## CsMnZrF7 [Cmcm]
r2SCAN+U shifted to the HSE06 gap results
a-axis refractive index at 589 nm: 1.55
refractive index at 589 nm for light polarized along b: 1.54
refractive index nc at 589 nm: 1.54

## C30H40S8 [P-1]
r2SCAN+rVV10 shifted to the HSE06 gap results
n (λ = 589 nm, E at 17° to c): 1.67
principal refractive index at 589 nm (39° from b): 1.99
index of refraction at 39° to the a-axis for a wavelength of 589 nm: 3.21

## Sr2NiH6 [Cmce]
r2SCAN shifted to the HSE06 gap results
a-axis refractive index at 589 nm: 2.14
refractive index at 589 nm for light polarized along b: 3.96
refractive index nc at 589 nm: 3.96

## C9H7NO4Zn [C2/c]
r2SCAN+rVV10 shifted to the HSE06 gap results
n (λ = 589 nm, E at 10° to c): 1.64
refractive index at 589 nm for light polarized along b: 1.91
index of refraction at 589 nm approximately perpendicular to the bc-plane: 1.95

## KTl3Mo2O8 [P-3m1]
r2SCAN shifted to the HSE06 gap results
n⊥c (λ = 589 nm): 2.07
refractive index nc at 589 nm: 2.10

## Cr2Ti3Nb(PO4)6 [P1]
r2SCAN+U shifted to the HSE06 gap results
index of refraction at 33° to the a-axis for a wavelength of 589 nm: 1.67
index of refraction at 57° to the a-axis for a wavelength of 589 nm: 1.72
n (λ = 589 nm, E at 6° to c): 1.81

## grossite CA2
r2SCAN shifted to the HSE06 gap results
index of refraction at 17° to the a-axis for a wavelength of 589 nm: 1.61
refractive index at 589 nm for light polarized along b: 1.61
n (λ = 589 nm, E at 33° to c): 1.63
experiment: refractive index = 1.64 (single crystal, approximate, 0.4% Nd)

## K3CuMg2F9 [C2/m]
r2SCAN shifted to the HSE06 gap results
n (λ = 589 nm, E at 34° to c): 1.41
refractive index at 589 nm for light polarized along b: 1.41
index of refraction at 36° to the a-axis for a wavelength of 589 nm: 1.43

## KScSe2 [R-3m]
r2SCAN+rVV10 shifted to the HSE06 gap results
n⊥c (λ = 589 nm): 2.66
refractive index nc at 589 nm: 2.40

## KCmTe2 [R-3m]
r2SCAN+rVV10 shifted to the HSE06 gap results
n⊥c (λ = 589 nm): 3.12
refractive index nc at 589 nm: 2.65

## Cs2AgNbSe4 [Fddd]
r2SCAN+rVV10 shifted to the HSE06 gap results
a-axis refractive index at 589 nm: 2.52
refractive index at 589 nm for light polarized along b: 2.42
refractive index nc at 589 nm: 2.39

## NH4CsBr2 [I4_1/amd]
r2SCAN shifted to the HSE06 gap results
n⊥c (λ = 589 nm): 1.63
refractive index nc at 589 nm: 1.62

## AcMg3P3 [R-3]
r2SCAN+rVV10 shifted to the HSE06 gap results
n⊥c (λ = 589 nm): 3.07
refractive index nc at 589 nm: 3.29

## CsGdNiO3 [Cmcm]
r2SCAN+U shifted to the HSE06 gap results
a-axis refractive index at 589 nm: 1.95
refractive index at 589 nm for light polarized along b: 1.84
refractive index nc at 589 nm: 1.96

## Y2Ti2O5Se2 [I4/mmm]
r2SCAN shifted to the HSE06 gap results
n⊥c (λ = 589 nm): 2.77
refractive index nc at 589 nm: 2.97

## C3H12Li2N6O7S [C2/c]
r2SCAN+rVV10 shifted to the HSE06 gap results
refractive index at 589 nm for light polarized nearly perpendicular to the ab plane: 1.55
refractive index at 589 nm for light polarized along b: 1.57
index of refraction at 9° to the a-axis for a wavelength of 589 nm: 1.64

## Na4PrEr3S8 [R-3m]
r2SCAN shifted to the HSE06 gap results
n⊥c (λ = 589 nm): 2.38
refractive index nc at 589 nm: 2.23

## RbTbS2 [R-3m]
r2SCAN+rVV10 shifted to the HSE06 gap results
n⊥c (λ = 589 nm): 2.28
refractive index nc at 589 nm: 2.17

## NaCuHfSe3 [Pnma]
r2SCAN shifted to the HSE06 gap results
a-axis refractive index at 589 nm: 2.80
refractive index at 589 nm for light polarized along b: 3.42
refractive index nc at 589 nm: 3.24

## ordered Hf0.25Zr0.75O2 [P-1]
r2SCAN shifted to the HSE06 gap results
principal refractive index at 589 nm (9° from b): 2.09
n (λ = 589 nm, E at 4° to c): 2.16
index of refraction at 19° to the a-axis for a wavelength of 589 nm: 2.17

## C8H8K2O8Zn [C2/c]
r2SCAN+rVV10 shifted to the HSE06 gap results
a-axis refractive index at 589 nm: 1.57
refractive index n for 589 nm light polarised normal to (001): 1.59
refractive index at 589 nm for light polarized along b: 1.60

## NaTl2V3F12 [R-3m]
r2SCAN+U shifted to the HSE06 gap results
n⊥c (λ = 589 nm): 1.60
refractive index nc at 589 nm: 1.64

## C10H16Cl2N2O4 [P2_1/c]
r2SCAN+rVV10 shifted to the HSE06 gap results
refractive index at 589 nm for light polarized along b: 1.67
n (λ = 589 nm, E at 17° to c): 1.68
index of refraction at 51° to the a-axis for a wavelength of 589 nm: 2.12

## Rb3ReF8 [P63mc]
r2SCAN shifted to the HSE06 gap results
n⊥c (λ = 589 nm): 1.53
refractive index nc at 589 nm: 1.54

## AsSe (arsenic monoselenide) [P2_12_12_1]
r2SCAN+rVV10 shifted to the HSE06 gap results
a-axis refractive index at 589 nm: 3.90
refractive index at 589 nm for light polarized along b: 4.29
refractive index nc at 589 nm: 3.38
experiment: AsSe (amorphous): refractive index = 2.733 (film, at 1240 nm, annealed at 150 C then light-exposed, transmission interference fringes), refractive index = 2.7 (film, at 1240 nm, annealed at 150 C, transmission interference fringes)

## CH4N3Rb (rubidium guanidinate) [Pnma]
r2SCAN+rVV10 shifted to the HSE06 gap results
a-axis refractive index at 589 nm: 1.68
refractive index at 589 nm for light polarized along b: 1.84
refractive index nc at 589 nm: 1.71

## CoPd2O6 [P-31m]
r2SCAN+U+rVV10 shifted to the HSE06 gap results
n⊥c (λ = 589 nm): 3.63
refractive index nc at 589 nm: 2.74

## RbInSe2 (rubidium indium selenide) [C2/c]
r2SCAN+rVV10 shifted to the HSE06 gap results
refractive index n for 589 nm light polarised normal to (001): 2.31
a-axis refractive index at 589 nm: 2.37
refractive index at 589 nm for light polarized along b: 2.37

## Mn3OF8 [Cc]
r2SCAN+U shifted to the HSE06 gap results
index of refraction at 27° to the a-axis for a wavelength of 589 nm: 2.04
refractive index at 589 nm for light polarized along b: 2.10
n (λ = 589 nm, E at 29° to c): 2.19

## LaCuO3 [P4/mbm]
r2SCAN shifted to the HSE06 gap results
n⊥c (λ = 589 nm): 5.03
refractive index nc at 589 nm: 5.57

## Li2ZrGeS4 [P2/m]
r2SCAN shifted to the HSE06 gap results
refractive index at 589 nm normal to the bc plane: 2.84
refractive index at 589 nm for light polarized along b: 3.87
refractive index nc at 589 nm: 4.79

## C14H16B2F4N4 [P2_1/c]
r2SCAN+rVV10 shifted to the HSE06 gap results
n (λ = 589 nm, E at 46° to c): 1.70
refractive index at 589 nm for light polarized along b: 1.71
index of refraction at 28° to the a-axis for a wavelength of 589 nm: 2.94